Computed values

crystal, space group, functional, remark, ΔE_mix vs. P63mc GaN and P63mc ScN [meV/atom]
ScGaN₂, "Cm, monoclinic", PBEsol, doubtful: the cell and its end members may not have kept one structure, 150.5